RPBE gives Be at a substitutional site (BeGe) in diamond-cubic Ge (at the measured lattice, charge -2, Td symmetry) a mean distance from Be to 4 Ge neighbours (for the defect's Be, 64-site cell, one k-point) of 2.220 Å.